| compound | symmetry | case | method | result |
|---|---|---|---|---|
| Cd2BaAs2 | I4/mmm | carriers: both | HSE06 | HSE06 conduction-band effective mass in the light-mass direction 0.21 m0; HSE06 electron effective mass along the heaviest direction 1.88 m0; assured electron density-of-states effective mass (HSE06) 0.42 m0; electron complexity factor (HSE06) 1.7; assured n-type complexity factor calculated with the HSE06 hybrid functional 1.7; minimum vertical separation between the two lowest conduction bands near the CBM (HSE06) 0.89 eV |
| Be5ZnTe6 | P3m1 | - | HSE06 | HSE06 conduction-band effective mass in the light-mass direction 0.32 m0; HSE06 electron effective mass along the heaviest direction 1.73 m0; minimum vertical separation between the two lowest conduction bands near the CBM (HSE06) 0.09 eV; assured electron density-of-states effective mass (HSE06) 1.78 m0; smallest HSE06 direct gap between the first and second conduction bands near the band edge (up to 5 eV) 0.09 eV |
| Hf3OS5 | P21/m | carriers: electrons | HSE06 | HSE06 conduction-band effective mass in the light-mass direction 0.28 m0; HSE06 electron effective mass along the heaviest direction 6.72 m0; assured electron density-of-states effective mass (HSE06) 1.81 m0; electron complexity factor (HSE06) 3.8; assured n-type complexity factor calculated with the HSE06 hybrid functional 3.1; minimum vertical separation between the two lowest conduction bands near the CBM (HSE06) 0.00 eV |
| mercury(II) selenide (HgSe) | Pnma | carriers: electrons | HSE06 | HSE06 conduction-band effective mass in the light-mass direction 0.17 m0; HSE06 electron effective mass along the heaviest direction 0.98 m0; assured electron density-of-states effective mass (HSE06) 0.96 m0; electron complexity factor (HSE06) 6.1; assured n-type complexity factor calculated with the HSE06 hybrid functional 6.1; minimum vertical separation between the two lowest conduction bands near the CBM (HSE06) 0.00 eV |
| Al6Sr6LiSbO18 | R-3 | carriers: electrons | HSE06 | HSE06 conduction-band effective mass in the light-mass direction 0.47 m0; HSE06 electron effective mass along the heaviest direction 0.49 m0; m*_DOS,e (HSE06) 0.47 m0; assured electron density-of-states effective mass (HSE06) 0.47 m0; electron complexity factor (HSE06) 1; assured n-type complexity factor calculated with the HSE06 hybrid functional 1 |
| GeSbTe3 | R-3 | carriers: both | HSE06 | HSE06 conduction-band effective mass in the light-mass direction 0.09 m0; HSE06 electron effective mass along the heaviest direction 0.52 m0; assured electron density-of-states effective mass (HSE06) 0.15 m0; electron complexity factor (HSE06) 1.3; assured n-type complexity factor calculated with the HSE06 hybrid functional 1.3; minimum vertical separation between the two lowest conduction bands near the CBM (HSE06) 0.92 eV |
| MgIn2S4 | Fd-3m | carriers: electrons | HSE06 | HSE06 conduction-band effective mass in the light-mass direction 0.40 m0; HSE06 electron effective mass along the heaviest direction 0.40 m0; assured electron density-of-states effective mass (HSE06) 0.69 m0; electron complexity factor (HSE06) 2.3; assured n-type complexity factor calculated with the HSE06 hybrid functional 2.3; minimum vertical separation between the two lowest conduction bands near the CBM (HSE06) 0.01 eV |
| Bi2Pb12Se15 | I4/m | carriers: electrons | HSE06 | HSE06 conduction-band effective mass in the light-mass direction 0.11 m0; HSE06 electron effective mass along the heaviest direction 0.38 m0; assured electron density-of-states effective mass (HSE06) 0.55 m0; electron complexity factor (HSE06) 7.1; assured n-type complexity factor calculated with the HSE06 hybrid functional 7.1; minimum vertical separation between the two lowest conduction bands near the CBM (HSE06) 0.54 eV |
| Bi12TiO20 | I23 | carriers: electrons | HSE06 | HSE06 conduction-band effective mass in the light-mass direction 0.97 m0; HSE06 electron effective mass along the heaviest direction 0.97 m0; assured electron density-of-states effective mass (HSE06) 1.66 m0; electron complexity factor (HSE06) 2.2; assured n-type complexity factor calculated with the HSE06 hybrid functional 2.2; minimum vertical separation between the two lowest conduction bands near the CBM (HSE06) 0.00 eV |
| InZnCsAs2 | Pnma | carriers: electrons | HSE06 | HSE06 conduction-band effective mass in the light-mass direction 0.07 m0; HSE06 electron effective mass along the heaviest direction 0.08 m0; assured electron density-of-states effective mass (HSE06) 0.07 m0; electron complexity factor (HSE06) 0.9; assured n-type complexity factor calculated with the HSE06 hybrid functional 0.9; minimum vertical separation between the two lowest conduction bands near the CBM (HSE06) 0.41 eV |
| GaBeAsTe | P3m1 | carriers: electrons | HSE06 | HSE06 conduction-band effective mass in the light-mass direction 0.12 m0; HSE06 electron effective mass along the heaviest direction 2.03 m0; assured electron density-of-states effective mass (HSE06) 0.24 m0; electron complexity factor (HSE06) 1.7; assured n-type complexity factor calculated with the HSE06 hybrid functional 1.7; minimum vertical separation between the two lowest conduction bands near the CBM (HSE06) 0.59 eV |
| HgGeF6 | P42/m | carriers: electrons | HSE06 | HSE06 conduction-band effective mass in the light-mass direction 0.43 m0; HSE06 electron effective mass along the heaviest direction 0.43 m0; m*_DOS,e (HSE06) 0.43 m0; assured electron density-of-states effective mass (HSE06) 0.43 m0; electron complexity factor (HSE06) 1; assured n-type complexity factor calculated with the HSE06 hybrid functional 1 |
| LaZnSbO | P4/nmm | carriers: both | HSE06 | HSE06 conduction-band effective mass in the light-mass direction 0.13 m0; HSE06 electron effective mass along the heaviest direction 1.48 m0; assured electron density-of-states effective mass (HSE06) 0.28 m0; electron complexity factor (HSE06) 1.8; assured n-type complexity factor calculated with the HSE06 hybrid functional 1.8; minimum vertical separation between the two lowest conduction bands near the CBM (HSE06) 1.06 eV |
| ScSbSe2S | Pnma | carriers: electrons | HSE06 | HSE06 conduction-band effective mass in the light-mass direction 0.44 m0; HSE06 electron effective mass along the heaviest direction 3.24 m0; assured electron density-of-states effective mass (HSE06) 1.36 m0; electron complexity factor (HSE06) 2; assured n-type complexity factor calculated with the HSE06 hybrid functional 2; minimum vertical separation between the two lowest conduction bands near the CBM (HSE06) 0.00 eV |
| Cd3MgBa2As4 | P-4m2 | carriers: both | HSE06 | HSE06 conduction-band effective mass in the light-mass direction 0.23 m0; HSE06 electron effective mass along the heaviest direction 1.69 m0; assured electron density-of-states effective mass (HSE06) 0.39 m0; electron complexity factor (HSE06) 1.4; assured n-type complexity factor calculated with the HSE06 hybrid functional 1.4; minimum vertical separation between the two lowest conduction bands near the CBM (HSE06) 0.05 eV |
| Sn4Zr5Ca9N18 | C2/m | carriers: electrons | HSE06 | HSE06 conduction-band effective mass in the light-mass direction 0.30 m0; HSE06 electron effective mass along the heaviest direction 0.55 m0; assured electron density-of-states effective mass (HSE06) 0.89 m0; electron complexity factor (HSE06) 4.1; assured n-type complexity factor calculated with the HSE06 hybrid functional 2.7; minimum vertical separation between the two lowest conduction bands near the CBM (HSE06) 0.04 eV |
| SrPdO3 | Pnma | carriers: electrons | HSE06 | HSE06 conduction-band effective mass in the light-mass direction 0.74 m0; HSE06 electron effective mass along the heaviest direction 0.88 m0; assured electron density-of-states effective mass (HSE06) 2.24 m0; electron complexity factor (HSE06) 9.6; assured n-type complexity factor calculated with the HSE06 hybrid functional 4.5; minimum vertical separation between the two lowest conduction bands near the CBM (HSE06) 0.00 eV |